With r2SCAN meta-GGA, we obtain for monoclinic La₄CuAu₂As₈ (P2, #3) a modulus of elasticity in shear of 37 GPa and a Young modulus of 95 GPa.
Calculations on orthorhombic Cr₇C₅ (Cmcm, #63) with r2SCAN meta-GGA yield a modulus of elasticity in shear of 131 GPa and a Young modulus of 320 GPa.
With r2SCAN+rVV10, we obtain for cubic Mo₄SiTe₈ (F4̄3m, #216) a modulus of elasticity in shear of 49 GPa and a Young modulus of 119 GPa.
Calculations on Li2CdGeS4 (I-4) with r2SCAN meta-GGA yield a modulus of elasticity in shear of 18 GPa and a Young modulus of 47 GPa.
Calculations on triclinic Fe₃Al₃Si₂ (P1̄, #2) with r2SCAN meta-GGA yield a modulus of elasticity in shear of 105 GPa and a Young modulus of 255 GPa.
With r2SCAN meta-GGA, we obtain for Co14Al (P42/mnm) a modulus of elasticity in shear of 62 GPa and a Young modulus of 169 GPa.
With r2SCAN+rVV10, we obtain for orthorhombic K₄AgBiSe (Imma, #74) a modulus of elasticity in shear of 8 GPa and a Young modulus of 22 GPa.
With r2SCAN meta-GGA, we obtain for monoclinic BaScThZrN₄ (P2/m, #10) a modulus of elasticity in shear of 94 GPa and a Young modulus of 235 GPa.
With r2SCAN meta-GGA, we obtain for trigonal Cs₆Pb₆Ti₄Si₂O₂₁ (P3̄1m, #162) a modulus of elasticity in shear of 20 GPa and a Young modulus of 50 GPa.
Calculations on monoclinic Hf₃CoSi₃ (C2/m, #12) with r2SCAN meta-GGA yield a modulus of elasticity in shear of 106 GPa and a Young modulus of 264 GPa.
With r2SCAN+rVV10, we obtain for orthorhombic Rb₂GeCl₄ (P2₁2₁2, #18) a modulus of elasticity in shear of 7 GPa and a Young modulus of 19 GPa.
Calculations on rhombohedral CuBe₇Zn₄ (R3̄m, #166) with r2SCAN meta-GGA yield a modulus of elasticity in shear of 90 GPa and a Young modulus of 217 GPa.